Computed values

When an ordered monolayer of the thiol C6H5F9S (R-SH → RS* + ½ H2, R = 1H,1H,2H,2H-perfluorohexyl) on bare Cu(111) surface (2.6 molecules/nm², 1 per cell) is calculated with r²SCAN+rVV10 on rev-vdW-DF2 geometries (remark: this kind of calculation missed its lab check; without the metal adatoms that real thiolates bind; such changes were mostly too negative), the overlayer-induced change in work function ΔW is 0.22 eV.
We ran r²SCAN+rVV10 on rev-vdW-DF2 geometries on an ordered monolayer of the carboxylic acid C12H24O3 (R-COOH → RCOO* + ½ H2, R = 11-hydroxyundecyl) on bare W(110) surface (4.72 molecules/nm², 1 per cell) (remark: this kind of calculation missed its lab check; such changes were mostly too negative) and found that its overlayer-induced change in work function ΔW is -1.96 eV.
We ran rev-vdW-DF2 on an ordered monolayer of the carboxylic acid C12H24O3 (R-COOH → RCOO* + ½ H2, R = 11-hydroxyundecyl) on bare Mo(110) surface (4.09 molecules/nm², 2 per cell) (remark: this kind of calculation missed its lab check; such changes were mostly too negative; a carboxylate has bent over, and binds through its carbon too) and found that its overlayer-induced change in work function ΔW is -1.32 eV.
When an ordered monolayer of the alcohol C18H38O (R-OH → RO* + H*, R = octadecyl, H* on a surface anion) on pristine m-HfO2(001) (3.79 molecules/nm², 1 per cell) is calculated with optB88-vdW on rev-vdW-DF2 geometries (remark: this kind of calculation missed its lab check; such changes were mostly too negative), the ΔΦ (vacuum level shift, no band bending) is -1.36 eV.
When an ordered monolayer of the aminosilane C6H17NSi (O-H* + R-SiMe2(NMe2) → O-SiMe2R* + HNMe2, R = ethyl) on α-quartz SiO2(0001) with a surface concentration of geminal silanols of 9.7 × 10¹⁴ cm⁻² (2.44 molecules/nm², 2 per cell) is calculated with BEEF-vdW on rev-vdW-DF2 geometries (remark: this kind of calculation missed its lab check; such changes were mostly too negative), the ΔΦ (vacuum level shift, no band bending) is -1.00 eV.
When an ordered monolayer of the thiol C12H10S (R-SH → RS* + H*, R = biphenyl-4-yl, H* on a surface anion) on bare α-Al2O3(0001) (2.56 molecules per nm², 1 per cell) is calculated with rev-vdW-DF2 (remark: this kind of calculation missed its lab check; such changes were mostly too negative), the ΔΦ (vacuum level shift, no band bending) is -0.56 eV.
We ran BEEF-vdW on rev-vdW-DF2 geometries on an ordered monolayer of the phosphonic acid C11H25O3P (R-PO(OH)2 → RPO3H* + ½ H2, R = undecyl) on clean TiN(100) (3.2 molecules/nm², 2 per cell) (remark: this kind of calculation missed its lab check; such changes were mostly too negative) and found that its overlayer-induced change in work function ΔW is 0.43 eV.
When an ordered monolayer of the thiol C12H26S (R-SH → RS* + H*, R = dodecyl, H* on a surface anion) on bare Cu2O(111) (3.23 molecules per nm², 1 per cell) is calculated with rev-vdW-DF2 (remark: this kind of calculation missed its lab check; such changes were mostly too negative; a non-stoichiometric surface may be more stable; includes a rearrangement of the surface), the ΔΦ (vacuum level shift, no band bending) is -1.36 eV.
We ran optB88-vdW on rev-vdW-DF2 geometries on an ordered monolayer of the carboxylic acid C5H10O2 (R-COOH → RCOO* + ½ H2, R = butyl) on bare Ru(0001) (4.54 molecules per nm², 2 per cell) (remark: this kind of calculation missed its lab check; such changes were mostly too negative; noisy by about 0.05 eV) and found that its overlayer-induced change in work function ΔW is -1.53 eV.
When an ordered monolayer of the sulfonic acid C4H10O3S (R-SO3H → RSO3* + H*, R = butyl, H* on a surface anion) on pristine anatase TiO2(101) (2.58 molecules/nm², 1 per cell) is calculated with optB88-vdW on rev-vdW-DF2 geometries (remark: this kind of calculation missed its lab check; such changes were mostly too negative), the ΔΦ (vacuum level shift, no band bending) is -0.18 eV.
When an ordered monolayer of the alcohol C4H10O (R-OH → RO* + H*, R = butyl, H* on a surface anion) on pristine m-WO3(001) (3.69 molecules/nm², 2 per cell) is calculated with rev-vdW-DF2 (remark: this kind of calculation missed its lab check; such changes were mostly too negative; protons moved, so the layer isn't quite the equation's product), the ΔΦ (vacuum level shift, no band bending) is -2.04 eV.